Simulation summary

Formula	Space group	System	Method	Remark	Result
α-Al2O3	R-3c	vanadium (V, which isn't a vacancy) on Al's site, in its lowest form at each charge	DD-r2SCAN	the supercell may bias an open shell's anisotropy; not checked against measurements	slope of the formation energy with tensile biaxial strain in the (001) plane (charge 0) -131 meV/%; slope of the formation energy with tensile strain under uniaxial stress along [100] (charge 0) -46 meV/%
*HCOOH → *HCOO + *H on CH<sub>2</sub>CHCH<sub>2</sub>*-precovered Mo(321), 2.7 CH<sub>2</sub>CHCH<sub>2</sub>* nm⁻²	-	periodic surface cell of 1.11 square nanometres	harmonic transition-state theory on r2SCAN+rVV10//rev-vdW-DF2	the same calculation in rev-vdW-DF2 missed its lab check on clean surfaces' barriers	log10 of the forward rate constant in s⁻¹ (200 °C) 11.3; log10 of the forward rate constant in s⁻¹ (300 °C) 11.6; log10 of the forward rate constant in s⁻¹ (400 °C) 11.8; log10 of the backward rate constant in s⁻¹ (300 °C, per site at unit coverages) -1.1
Cl solutes at the symmetric Σ3 (111)[1-10] tilt boundary in bcc W	-	interstitially segregated, 2.87 solute atoms per square nanometre	PBEsol with spin–orbit coupling + Landauer transport	the same calculation in r2SCAN missed its lab check on pure metals' clean boundaries; the solute changed the boundary's structure; the functionals differ widely on the added resistance; may not be converged; the boundary changed form in its last relaxation	specific resistance added to the clean boundary's -0.060 fΩ m²; specific resistance 1.38 fΩ m²; mean electron reflection probability 52.3 %; Landauer conductance per area 0.3776 ×10¹⁵ S/m²
amorphous InGaZnO_x (In/Ga/Zn molar ratio 4/1/1)	-	Ga atom (bonded to 4 O; 3.99 Å from the defect) at an O vacancy (charge 0; the missing O was bonded to 3 In and 2 Zn; nearest metals In at 1.5 Å, In at 2.3 Å, In at 2.4 Å, Zn at 2.4 Å and Zn at 2.5 Å)	DFT-r2SCAN	not checked against measurements; a learned potential made the glass; with the core hole its sign may differ	initial-state Ga 1s binding-energy shift (relative to its element's mean in the defect-free film) 0.19 eV; initial-state Ga 1s binding-energy shift (relative to the same atom without the defect) 0.14 eV
Si-rich hydrogenated amorphous silicon nitride (a-SiN:H, 13 at.% H, Si<sub>52</sub>N<sub>56</sub>H<sub>16</sub> supercell)	-	one He atom	r2SCAN on r2SCAN+rVV10 geometries	not checked against measurements; the glass is a bond-switching model	solution energy at the lowest site (from the free gas, negative if bound, median over 5 cells) 0.03 eV
vacant Ge site near the interface between a SiO<sub>2</sub> layer and the underlying Si<sub>0.5</sub>Ge<sub>0.5</sub>(001) held at the in-plane lattice constant of Si	-	d = 3.3 Å into Si<sub>0.5</sub>Ge<sub>0.5</sub>, interface 2, 2 Ge + 2 Si neighbours bonded to the site, E<sub>F</sub> at VBM of Si<sub>0.5</sub>Ge<sub>0.5</sub>, Ge reference	HISS	one site in one model; a nearby site is lower; a lower state of another sort isn't counted; not converged with the cell's size; not checked against measurements	formation energy (charge -1) 4.48 eV
Ge(111), with one H on each top Ge atom	-	etch step (*Ge)Si(OH)3 + HF(g) + H2O(g) → *GeH + H2O(g) + SiF(OH)3(g) (HF breaking the last Si-Ge back bond, with H2O as the proton's relay), 1.25 nm² cell	r2SCAN+rVV10	its k-points omit Γ, so the gap may be too wide	highest occupied level of the slab (before the step, relative to vacuum) -4.57 eV; lowest unoccupied level of the slab (before the step, relative to vacuum) -3.09 eV; highest occupied level of the slab (after the step, with any gaseous product gone, relative to vacuum) -4.69 eV; lowest unoccupied level of the slab (after the step, with any gaseous product gone, relative to vacuum) -3.20 eV
the reaction Ir(CH2CHCH2)(CO)3* → Ir(CH2CHCH2)(CO)2* + CO* on Ir(111) precovered with 5.6 NH per nm²	-	1.61 nm² cell	RPBE//rev-vdW-DF2	a bond is so stretched that an adsorbate may be little more than its pieces; a ligand is bound by another atom than usual; the layer rearranges into a higher form than its reference, and a lower one may exist; an adsorbed state may be short-lived; the layer has a lower arrangement that the search missed; the search may have missed a lower arrangement of the layer	activation barrier from the adsorbed reactant 0.05 eV